monoclinic sodium hydroxide (010) (space group P21/m, #11) (slab thickness = 8.4 Å) was studied in HSE06@PBE, where its VBM depth below vacuum equals 5.65 eV.